ClF₃ adsorbed on bare θ-TaN(0001), ending in Ta, coverage 1.12 per nm², reacted: split into Cl (on Ta) and 3 × F (on Ta), 3 Cl-F bonds opened by r²SCAN+rVV10 (remark: this method missed its lab check; the surface is metastable, as it has a lower form) → reactive adsorption energy from the gas (negative if exothermic) -17.28 eV
AlMe2Cl on the clean (110) surface of molybdenum, coverage 0.89 per nm², reacted: split into AlC2H6 (on Mo) and Cl (on Mo), 1 Al-Cl bond opened by rev-vdW-DF2 (remark: the same calculation in r2SCAN+rVV10 missed its lab check; counts from the monomer, though the vapour can be largely dimers; other products may be lower) → reactive adsorption energy from the gas (negative if exothermic) -2.49 eV
ClF₃ on the bare p(2×2)-reconstructed Ge(100) surface with buckled dimers, coverage 0.78 per nm², reacted: split into Cl (on Ge) and 3 × F (on Ge), 3 Cl-F bonds opened by r²SCAN+rVV10 (remark: this method missed its lab check) → reactive adsorption energy from the gas (negative if exothermic) -11.26 eV
EtOH adsorbed on bare GaN(10-10), coverage 1.01 per nm², reacted: split into C2H5O (on Ga) and H (on N), 1 O-H bond opened by RPBE-D3//r²SCAN+rVV10 (remark: not checked against measurements; other products may be lower) → reactive adsorption energy from the gas (negative if exothermic) -2.19 eV